We ran r2SCAN+U on V4TiO6 (P-31m, No. 162) and found that its magnetic moment is 0.00 μB/atom. We ran r²SCAN on LiAcSb2 (P4/nmm) and found that its magnetic moment is 0.00 μB/atom.